Calculated properties

compound & symmetry & method & remark & result & lab value \\
\hline
LiMgAl3H12 & P21/c & r2SCAN meta-GGA & - & band gap pressure coefficient -140 meV/GPa; theoretical dE_g/d ln V 1.51 eV; theoretical direct-gap volume deformation potential a$_{V}$ 1.74 eV; inverse volume compressibility 10.8 GPa & - \\
SrMgP3O2N5 & P21/c & r2SCAN meta-GGA & - & band gap pressure coefficient 40.3 meV/GPa; theoretical dE_g/d ln V -4.21 eV; theoretical direct-gap volume deformation potential a$_{V}$ -4.21 eV; inverse volume compressibility 104 GPa & - \\
Cu2 P1 S5 & P1 & r²SCAN+rVV10 & - & band gap pressure coefficient -39.3 meV/GPa; theoretical dE_g/d ln V 1.11 eV; theoretical direct-gap volume deformation potential a$_{V}$ 0.29 eV; logarithmic derivative of the magnetic moment with respect to volume 0.57; inverse volume compressibility 28.3 GPa & - \\
BaB2O3(OH)2 & P2/c & r2SCAN meta-GGA & - & band gap pressure coefficient 69.9 meV/GPa; theoretical dE_g/d ln V -6.40 eV; theoretical direct-gap volume deformation potential a$_{V}$ -6.40 eV; inverse volume compressibility 91.6 GPa & - \\
Ca1 Lu2 S4 & Pnma & r2SCAN meta-GGA & - & band gap pressure coefficient -52.2 meV/GPa; theoretical dE_g/d ln V 3.69 eV; theoretical direct-gap volume deformation potential a$_{V}$ 3.69 eV; inverse volume compressibility 70.7 GPa & - \\
Bi10 O24 Se3 & C2 & r2SCAN meta-GGA & - & band gap pressure coefficient -24.7 meV/GPa; theoretical dE_g/d ln V 1.60 eV; theoretical direct-gap volume deformation potential a$_{V}$ 1.31 eV; inverse volume compressibility 65.0 GPa & - \\
Ba3Si6O12N2 & P-3 & r2SCAN meta-GGA & - & band gap pressure coefficient 41.1 meV/GPa; theoretical dE_g/d ln V -3.10 eV; theoretical direct-gap volume deformation potential a$_{V}$ -4.06 eV; inverse volume compressibility 75.5 GPa & - \\
ilmenite sodium bismuthate(V) & - & r2SCAN meta-GGA & - & band gap pressure coefficient 34.9 meV/GPa; theoretical dE_g/d ln V -2.10 eV; theoretical direct-gap volume deformation potential a$_{V}$ -2.50 eV; inverse volume compressibility 60.1 GPa & - \\
thulium sesquisulfide (Tm$_{2}$S$_{3}$) & R$\bar{3}$c & r2SCAN meta-GGA & 4f levels left out & band gap pressure coefficient -17.9 meV/GPa; theoretical dE_g/d ln V 1.47 eV; theoretical direct-gap volume deformation potential a$_{V}$ 0.49 eV; inverse volume compressibility 82.2 GPa & - \\
ytterbium(III) oxide (Yb$_{2}$O$_{3}$) & Ia$\bar{3}$ & r2SCAN meta-GGA & - & band gap pressure coefficient 0.5 meV/GPa; theoretical dE_g/d ln V -0.08 eV; theoretical direct-gap volume deformation potential a$_{V}$ -0.26 eV; logarithmic derivative of the magnetic moment with respect to volume -0.03; inverse volume compressibility 156 GPa & bulk modulus 144.37 GPa (Mn2O3 type, polycrystal, 298 K, adiabatic, resonance) \\
PrEuCuS3 & Pnma & r2SCAN meta-GGA & 4f levels left out; 4f moments left out & band gap pressure coefficient -2.4 meV/GPa; theoretical dE_g/d ln V 0.17 eV; theoretical direct-gap volume deformation potential a$_{V}$ 0.15 eV; logarithmic derivative of the magnetic moment with respect to volume 0.05; inverse volume compressibility 71.1 GPa & - \\
vacancy-ordered double perovskite cesium hexachlorostannate(IV) & Fm$\bar{3}$m & r²SCAN+rVV10 & - & band gap pressure coefficient -101 meV/GPa; theoretical dE_g/d ln V 1.56 eV; theoretical direct-gap volume deformation potential a$_{V}$ 1.56 eV; inverse volume compressibility 15.5 GPa & - \\
Ba2 Ga1 S5 Y1 & P$\bar{1}$ & r²SCAN+rVV10 & - & band gap pressure coefficient -70.7 meV/GPa; theoretical dE_g/d ln V 3.01 eV; theoretical direct-gap volume deformation potential a$_{V}$ 2.88 eV; inverse volume compressibility 42.6 GPa & - \\
Cr5 K1 S8 & C2/m & r2SCAN meta-GGA & - & band gap pressure coefficient -30.9 meV/GPa; theoretical dE_g/d ln V 1.84 eV; theoretical direct-gap volume deformation potential a$_{V}$ 1.89 eV; logarithmic derivative of the magnetic moment with respect to volume 0.32; inverse volume compressibility 59.5 GPa & - \\
H1 La1 Te1 & P$\bar{6}$m2 & r2SCAN meta-GGA & - & band gap pressure coefficient 4.7 meV/GPa; theoretical dE_g/d ln V -0.30 eV; theoretical direct-gap volume deformation potential a$_{V}$ -0.40 eV; inverse volume compressibility 63.5 GPa & - \\
yttrium orthoscandate (YScO$_{3}$) & Imma & r2SCAN meta-GGA & - & band gap pressure coefficient 25.2 meV/GPa; theoretical dE_g/d ln V -4.11 eV; theoretical direct-gap volume deformation potential a$_{V}$ -4.11 eV; inverse volume compressibility 163 GPa & - \\